Si2H6 on the Ge(100)-(2×1):H surface, one H on every dimer atom, coverage 0.78 per nm², intact by r2SCAN+rVV10 (remark: some Bader basins are ill defined) → net QTAIM charge of the adsorbate -0.03 e
Ta2Be (I4/mcm, #140) by DFT-PBEsol (remark: not checked against measurements) → Fermi surface area (both spin channels included) 28.9 Å⁻², mean Fermi velocity vF 4.08 ×10⁵ m/s, electronic density of states at the Fermi energy, N(EF) 0.774 states/(eV atom)
WO3 (P21/c), Mo on W's site by DD-RSH-CAM (remark: less sure for a partly filled d or f shell; a charge may not be stable) → acceptor ionization energy (0/-) 3.08 eV, (0/-) thermodynamic transition level below the conduction band edge 0.81 eV
β-Si3N4 (0001) with surface densities of 6.0 nm⁻² for NH2 and 6.0 nm⁻² for NH, Zr atom (in Cl2H2NZr; bonded to N and 2 Cl, and to 4 N of the surface) of the adsorbed product of the step N-ZrCl3* + NH3 → N-ZrCl2(NH2)* + HCl (earlier: ZrCl4 binds at N-H and loses Cl as HCl), coverage 0.67 per nm² by HSE06 ΔSCF on r2SCAN+rVV10 geometries (remark: its lab check passed, but had no case like this; its calibration, in a metal, may not carry over; the product may have lower forms; less sure for a transition metal in a compound) → BE(Zr 3d5/2) relative to E_vac of the surface prior to adsorption (single-line experimental calibration) 184.95 eV
O solute at the (10-11)[1-210] symmetrical tilt grain boundary in hcp Ru, most stable site, one solute atom per 0.66 nm² by DFT-r2SCAN → nearest Ru neighbor distance of the O solute 1.92 angstrom, atoms-in-molecules (AIM) charge of the O solute atom -0.99 e, O solute Voronoi volume 10.2 Å³
amorphous InGaZnO_x (In/Ga/Zn molar ratio 1/1/2), O atom (bonded to 1 Ga and 2 Zn; to 1 In, 1 Ga and 2 Zn without the defect; 3.27 Å from the defect) at an O vacancy (charge +2; the missing O was bonded to 1 In, 1 Ga and 2 Zn; nearest metals Zn at 2.4 Å, In at 2.4 Å, Zn at 2.6 Å, Ga at 2.8 Å and Ga at 3.6 Å) by DFT-r2SCAN (remark: such values missed their lab check; a learned potential made the glass; includes a lasting rearrangement of the glass; the sign means little, as η is near 1) → C_Q (e²qQ/h) of ¹⁷O 4.54 MHz, EFG asymmetry parameter η 0.92
the gas-phase reaction CH3NCHC(CH2)OH → CH3NCHCCH + H2O by optB88-vdW//PBE0-D3(BJ) (remark: not checked against measurements) → ΔH_298K of reaction 163.6 kJ mol⁻¹
gas-phase dissociative ionization e⁻ + IrCp(PH3) → IrCp + PH3⁺ + 2 e⁻ by PBE0-D3(BJ)//ωB97X-D3(BJ) (remark: not checked against measurements) → thermodynamic threshold (T = 0 K) 12.18 eV